Compound, System, Theory, Al-C distance at the transition state (a bond that the reaction forms) [Å], Al-H distance at the transition state (a bond that the reaction forms) [Å], C-H distance at the transition state (a bond that the reaction breaks) [Å], Lower bound on the transition state's imaginary frequency [cm-1]
H-covered 4H-SiC(0001) with bilayer steps, "reaction AlCH3(g) + H* → AlH(CH3)* (insertion in a surface bond) at a surface C atom at a step's edge, 2.62 nm² cell", r2SCAN+rVV10, 2.98, 1.77, 1.65, 1019